Calculated properties

compound; symmetry; method; remark; result
Ca₂MgAu₄Ga₃; P4̄m2, no. 115; DFT-r2SCAN; metallic, and in good metals electrons carry most of the heat; "bulk-to-shear modulus ratio 4.12; longitudinal elastic wave velocity (v_l) 3.40 km/s; shear sound velocity 1.46 km/s; mean sound velocity v_m 1.65 km/s; Debye characteristic temperature 178 K; κ_ph,min 0.47 W/m·K"
C₃H₉AlO₉; R3̄, no. 148; r2SCAN+rVV10; -; calculated bandgap 5.7 eV
K₃La₃PuO₈; R3̄m, no. 166; DFT-r2SCAN; -; "Pu-site μ_spin magnitude (incl. SOC) 3.37 Bohr magnetons; total spin moment (SOC included) 3.83 μB per formula unit"
Ac₂NiMnO₆; C2/m, no. 12; r2SCAN+U; -; "mean atoms-in-molecules (AIM) charge on Ni 1.35 e; mean atoms-in-molecules (AIM) charge on Mn 1.97 e; mean atoms-in-molecules (AIM) charge on Ac 2.29 e; mean atoms-in-molecules (AIM) charge on O -1.32 e"